First-principles data

formula; symmetry; system; functional; result
CoAgAl₂; P4/mmm, No. 123; at 6 GPa; TPSS; "electronic density of states near the Fermi level (within about 0.2 eV) 0.278 states/eV per atom; average Fermi velocity 7.549 10⁵ m/s; electron spin polarization in an energy window around E_F 22.61 %; largest on-site spin moment 0.545 μB"
calcium; Im3̄m, No. 229; -; PBE+D3(BJ)+SOC; "electronic density of states near the Fermi level (within about 0.2 eV) 1.595 states/eV per atom; average Fermi velocity 3.238 10⁵ m/s"
CrMnB₈; C2/m, No. 12; -; DFT (PBEsol); "electronic density of states near the Fermi level (within about 0.2 eV) 0.190 states/eV per atom; electron spin polarization in an energy window around E_F 32.45 %; largest on-site spin moment 0.523 μB"
ZrAlB₄; Pmmm, No. 47; +2% biaxial strain in the (001) plane, other dimensions held; DFT (PBEsol); "electronic density of states near the Fermi level (within about 0.2 eV) 0.172 states/eV per atom; energy difference ΔE with respect to the unstrained lattice 11.71 meV atom⁻¹; average in-plane normal stress (+ tensile, − compressive) 9.920 GPa"
HfW₂NbC₄; Pmm2, No. 25; -; DFT (PBEsol); electronic density of states near the Fermi level (within about 0.2 eV) 0.617 states/eV per atom
Ta₃W₂C₅; Immm, No. 71; +1% biaxial strain in the (001) plane, other dimensions held; r2SCAN meta-GGA; electronic density of states near the Fermi level (within about 0.2 eV) 0.396 states/eV per atom
GaVCGe; R3m, No. 160; -; RPBE; "electronic density of states near the Fermi level (within about 0.2 eV) 0.618 states/eV per atom; average Fermi velocity 4.064 10⁵ m/s"
copper gallium oxide; P4mm, No. 99; -; DFT-LDA; "electronic density of states near the Fermi level (within about 0.2 eV) 0.319 states/eV per atom; average Fermi velocity 5.695 10⁵ m/s"
FePtNi₂; Pmma, No. 51; +3% biaxial strain in the (100) plane; LAK; "electronic density of states near the Fermi level (within about 0.2 eV) 0.509 states/eV per atom; electron spin polarization in an energy window around E_F -53.78 %; largest on-site spin moment 3.406 μB"
LiAg₇; Fm3̄m, No. 225; on the lattice of LiPt7; LAK; electronic density of states near the Fermi level (within about 0.2 eV) 0.245 states/eV per atom
HfVTiN3; P3m1; on the lattice of HfZrTiN3; DFT (PBEsol); electronic density of states near the Fermi level (within about 0.2 eV) 0.556 states/eV per atom
GeSi₃C₃Sn; Cm, No. 8; -; rSCAN; electronic density of states near the Fermi level (within about 0.2 eV) 0.038 states/eV per atom
Ti₂CN; Pmm2, No. 25; +1.6% uniaxial strain along [010]; r2SCAN meta-GGA; "electronic density of states near the Fermi level (within about 0.2 eV) 0.633 states/eV per atom; average Fermi velocity 2.497 10⁵ m/s; energy difference ΔE with respect to the unstrained lattice 3.196 meV atom⁻¹; uniaxial stress (tension positive) 6.382 GPa"
FeCo₂Ni; P6̄m2, No. 187; -; DFT (PBEsol); "electronic density of states near the Fermi level (within about 0.2 eV) 1.166 states/eV per atom; average Fermi velocity 2.468 10⁵ m/s; electron spin polarization in an energy window around E_F -52.01 %; largest on-site spin moment 2.137 μB; isotropically averaged Drude plasma energy 5.452 eV; Drude plasma frequency for light polarized in the basal plane 5.658 eV"
NiMo; P4/mmm, No. 123; on the lattice of NiCu; rSCAN; "electronic density of states near the Fermi level (within about 0.2 eV) 0.839 states/eV per atom; average Fermi velocity 4.921 10⁵ m/s; largest on-site spin moment 0.000 μB"
Zr₂V₂GeSi; P4mm, No. 99; -; r2SCAN meta-GGA; electronic density of states near the Fermi level (within about 0.2 eV) 0.432 states/eV per atom
TiMoN₂; P6̄m2, No. 187; -; DFT (PBE); "electronic density of states near the Fermi level (within about 0.2 eV) 0.335 states/eV per atom; average Fermi velocity 2.128 10⁵ m/s"
Mn2VSbTe5; -; sheet, +1% biaxial strain in its plane; DFT (PBE); "electronic density of states near the Fermi level (within about 0.2 eV) 0.563 states/eV per atom; electron spin polarization in an energy window around E_F 50.56 %; largest on-site spin moment 4.098 μB"
AuTlGe; P63mc; -; PW91; electronic density of states near the Fermi level (within about 0.2 eV) 0.485 states/eV per atom
IrPtGe₂; Pmn2₁, No. 31; at 12 GPa; TPSS; electronic density of states near the Fermi level (within about 0.2 eV) 0.138 states/eV per atom
RuSi₂; Fm3̄m, No. 225; on the lattice of NiSi2; DFT (PBE); "electronic density of states near the Fermi level (within about 0.2 eV) 0.604 states/eV per atom; average Fermi velocity 6.374 10⁵ m/s"
TiIr₂Al; P4/mmm, No. 123; on the lattice of TiCo2Al; DFT-LDA; "electronic density of states near the Fermi level (within about 0.2 eV) 0.751 states/eV per atom; average Fermi velocity 3.374 10⁵ m/s"
CoPdGe₂; Pmn2₁, No. 31; +3% uniaxial strain along [100]; PW91; "electronic density of states near the Fermi level (within about 0.2 eV) 0.378 states/eV per atom; energy difference ΔE with respect to the unstrained lattice 2.107 meV atom⁻¹; uniaxial stress (tension positive) 1.694 GPa"
Mn₂Fe₂PdNi₃; Pmmm, No. 47; +0.75% uniaxial strain along [010]; AM05; "electronic density of states near the Fermi level (within about 0.2 eV) 1.086 states/eV per atom; electron spin polarization in an energy window around E_F -48.71 %; largest on-site spin moment 3.240 μB"